First-principles data

Compound & Symmetry & Theory & Result \\
\hline
TaIrRuAl & R3m & MACE-MPA-0 (machine-learned potential) & polycrystalline shear modulus in the Voigt-Reuss-Hill approximation 54.92 GPa; isotropic Young's modulus in the Voigt–Reuss–Hill (VRH) scheme 154.6 GPa; single-crystal elastic constant C11 293.7 GPa; single-crystal elastic constant C12 269.5 GPa; single-crystal elastic constant C44 130.8 GPa; maximum zone-centre phonon frequency ω$_{max}$ of the modelled cell 297.6 cm^-1 \\
orthorhombic K$_2$TiRuO$_6$ & #38 & MACE-MPA-0 (machine-learned potential) & polycrystalline shear modulus in the Voigt-Reuss-Hill approximation 30.13 GPa; isotropic Young's modulus in the Voigt–Reuss–Hill (VRH) scheme 75.80 GPa; Poisson's ratio (Voigt–Reuss–Hill average) 0.258; v$_L$ (polycrystal) 5.131 km s⁻¹; v$_t$ (polycrystal) 2.930 km s⁻¹; Θ$_D$ (elastic) 390.6 K \\